| formula | symmetry | case | theory | density of states within about 0.2 eV of the Fermi level [states/eV per atom] |
|---|---|---|---|---|
| Hf5RuRh4 | P4/mmm | (110) surface, 9.3 Å film | r²SCAN | 0.522 |
| TaW₄Ir₅ | P4/mmm | - | optB88-vdW | 0.541 |